Calculated properties

Sc2BiO (P4/nmm) / r2SCAN+rVV10, with independent particles / Im(ñ) of the film at 193 nm 1.93 / index of refraction of the film at 193 nm 1.40 / layer thickness d (OD = 3, λ = 193 nm) 57 nm
MgV4O9 (P4/n) / r2SCAN+U with the gap of HSE06, with independent particles / Im(ñ) of the film at 193 nm 0.32 / index of refraction of the film at 193 nm 2.82
Mg2Si5N8 (Cc) / r2SCAN with the gap of HSE06, with independent particles / Im(ñ) of the film at 193 nm 0.16 / index of refraction of the film at 193 nm 2.46
monoclinic SrBiO3 / r2SCAN with the gap of HSE06, with independent particles / Im(ñ) of the film at 193 nm 0.81 / index of refraction of the film at 193 nm 2.33
NdCd12 (I4/mmm) / r2SCAN, with independent particles / Im(ñ) of the film at 193 nm 1.58 / index of refraction of the film at 193 nm 0.26
Ga3AlO6 (R-3) / r2SCAN with the gap of HSE06, with independent particles / Im(ñ) of the film at 193 nm 0.18 / index of refraction of the film at 193 nm 2.18
TiW3P4 (P-6m2) / r2SCAN, with independent particles / Im(ñ) of the film at 193 nm 2.74 / index of refraction of the film at 193 nm 2.52 / layer thickness d (OD = 3, λ = 193 nm) 37 nm
Hg2InBi5 (Cm) / r2SCAN+rVV10, with independent particles / Im(ñ) of the film at 193 nm 1.87 / index of refraction of the film at 193 nm 0.60 / layer thickness d (OD = 3, λ = 193 nm) 62 nm